HSE06 run on LuIn2Al in P4/mmm finished: ΔE_f = -0.37 eV atom⁻¹
r2SCAN+rVV10 run on WV2S6 in R-3 finished: ΔE_f = -0.96 eV atom⁻¹